Computed values

magnesium boron nitride in P4/mmm, No. 123, biaxially strained by +2% in the (001) plane | PBEsol | strain energy per atom: 6.865 meV per atom | average in-plane normal stress (+ tensile, − compressive): 5.055 GPa
Fe5Co2Pd in I-4m2, No. 119, biaxially strained by +0.5% in the (001) plane | SevenNet-0 (machine-learned potential) (remark: doubtful: it relaxed to a cell whose proportions differ from the given one's by over 8%) | strain energy per atom: 0.247 meV per atom | average in-plane normal stress (+ tensile, − compressive): 0.694 GPa